Calculated properties

InAlSe3 in R-3; DFT (PBEsol); average volume per atom: 22.8 Å³ per atom
Ir3AgCu4Al8 in Cm, +1% biaxial strain in the (100) plane; DFT (PBE); first-shell Al bond distance (max.): 3.152 angstrom; strain along the (100) plane normal: -0.739 %
zinc-blende tin telluride; DFT (LDA) (remark: doubtful: it includes the strain energy of another functional's geometry); formation energy: 0.12 eV/atom; vs experiment: SnTe (cubic, Fm-3m): formation enthalpy -61.1 kJ/mol
GaAlBAs3 in P3m1, #156; DFT (LDA); second-order elastic constant C13: 46.34 GPa; second-order elastic constant C33: 207.7 GPa; second-order elastic constant C44: 45.07 GPa; ν_VRH: 0.253; empirically estimated Vickers hardness: 7.848 GPa; polycrystalline longitudinal sound velocity: 5.743 km s⁻¹
Hf2Ta3C5 in R-3m, #166, at 1.5 gigapascals; PET-MAD-S 1.6 (machine-learned potential); average volume per atom: 11.5 Å³ per atom
t-zirconia, +1% (001) biaxial strain; GW (G0W0@PBE); calculated smallest valence-to-conduction band gap at the same k-point: 5.399 eV; vs experiment: ZrO2 (tetragonal, P42/nmc): smallest direct gap 5.87 eV (film, nanostructure, 5 nm layers in Al2O3 nanolaminate, Al2O3 absorption subtracted, optical transmission and reflection)
TaNbCN in P4/mmm, #123; r2SCAN+rVV10; N(E) within ~0.2 eV of EF: 0.392 states/eV per atom; Fermi-surface average of vF: 8.543 10⁵ m/s
WSnS4 in Pmma, +0.5% uniaxial strain along [010]; DFT (LDA); calculated energy gap: 0.00 eV
Li3Ta2NbO9 in P-3m1, #164; DFT (PBE); calculated smallest valence-to-conduction band gap at the same k-point: 2.117 eV
In3P2As in Cm, #8, ordered Cm structure with 39% unlike-atom pairs; GW (G0W0@PBE); calculated smallest valence-to-conduction band gap at the same k-point: 0.751 eV
A15 V3Ge in Pm-3n, #223, -4.5% (001) biaxial strain; DFT (LDA); density ρ: 7.729 g/cm^3; mean nearest-neighbour (NN) spacing: 2.285 angstrom; shortest Ge–neighbor distance in the first coordination shell: 2.522 angstrom; first-shell Ge bond distance (max.): 2.654 angstrom; strain along the (001) plane normal: 4.629 %
Li2PdGa in F-43m, #216; MACE-MPA-0 (machine-learned potential); average volume per atom: 14.2 Å³ per atom
YSc3O6 in R3, +4.5% biaxial strain in the (11-20) plane; DFT (PBE); E_strain: 35.18 meV per atom; mean in-plane stress σ∥ (positive = tensile): 9.534 GPa
Ba2TiPbO6 in Amm2, #38, +0.75% (001) biaxial strain; DFT (PBE); average volume per atom: 15.3 Å³ per atom
Ta2NbMoP4 in P3m1, #156; PET-OMat-S (machine-learned potential) (remark: without LO-TO splitting); top zone-centre optical mode: 419 1/cm
BC2N in Pmm2, #25; DFT (r2SCAN) (remark: doubtful: it includes the strain energy of another functional's geometry); formation energy: -0.20 eV/atom
Zn4SnSiO8 in I-4, on the lattice of Zn4GeSiO8; DFT (PBEsol); second-order elastic constant C11: 98.54 GPa; second-order elastic constant C12: 95.74 GPa; second-order elastic constant C13: 85.12 GPa; second-order elastic constant C33: 122.2 GPa; second-order elastic constant C44: 34.51 GPa
ordered AgTa0.5Nb0.5O3 in C2/c, #15; MACE-MPA-0 (machine-learned potential) (remark: without LO-TO splitting); top zone-centre optical mode: 691 1/cm
TaNb3CrN5 in R3m, #160, at 4 gigapascals; DFT (LDA); total magnetic moment per atom: 0.17 Bohr magnetons per atom
ordered Ga0.5Al0.5P0.75As0.25 in Amm2, #38; DFT (PBEsol); harmonic mean of the directional hole effective masses: 0.239 m0
Mg2SnSiN4 in C2; DFT (PBEsol); calculated smallest valence-to-conduction band gap at the same k-point: 2.250 eV
WGeNi in I4mm, #107; SevenNet-l3i5 (machine-learned potential); formation energy: 0.09 eV/atom
AuInO2 in P63/mmc, #194, -1.2% [11-20] uniaxial strain; DFT (PBEsol) (remark: doubtful); N(E) within ~0.2 eV of EF: 0.066 states/eV per atom
SnO2 in Pca21, on the lattice of ZrO2; HSE06@PBE; calculated smallest valence-to-conduction band gap at the same k-point: 3.101 eV; vs experiment: SnO2 (P42/mnm): band gap 3.5 eV (n-type electrode)
GaS, sheet, +1.2% biaxial strain in its plane; DFT (PBE); lowest zone-centre optic mode frequency (negative when imaginary): 68.85 1/cm
ZnGeO2 in P4mm; DFT (PBEsol); calculated energy gap: 1.53 eV
ordered W0.5Mo0.5SSe in P3m1, #156, +2% (0001) biaxial strain; PBE+D3(BJ); a-axis length: 3.279 angstrom; unit-cell parameter c: 12.35 angstrom; density ρ: 7.248 g/cm^3; mean nearest-neighbour (NN) spacing: 2.462 angstrom; shortest W–neighbor distance in the first coordination shell: 2.427 angstrom; first-shell W bond distance (max.): 2.543 angstrom
ScInO3 in R32, #155, +2% (0001) biaxial strain, out-of-plane dimension fixed; PBE0; calculated smallest valence-to-conduction band gap at the same k-point: 5.105 eV
ordered Si0.5Ge0.5 in P-6m2, #187; SCAN; average volume per atom: 21.1 Å³ per atom
TaMoSe4 in P-6m2, #187, +0.8% [11-20] uniaxial strain; rev-vdW-DF2; N(E) within ~0.2 eV of EF: 0.437 states/eV per atom
double perovskite Cs2AgInF6 in Fm-3m, #225, +1.5% [001] uniaxial strain; DFT (PBEsol) (remark: doubtful); harmonic mean of the directional hole effective masses: 1.821 m0
HfNbCN in P4/mmm, #123; PET-MAD-S 1.6 (machine-learned potential); average volume per atom: 11.5 Å³ per atom